According to DFT-r2SCAN, a free-standing 3.9 nm thick (100) film of PtAl (P213) (32 atomic layers, both faces Al/Pt-terminated and cut 0.92 Å above the next Al/Pt layer, 300 K, current along the more conductive in-plane <100> axis, by projection on atomic spheres) has a G_surf/G_total (ballistic, surface states having over 75% of their weight within 5 Å of the surface) of 32 %.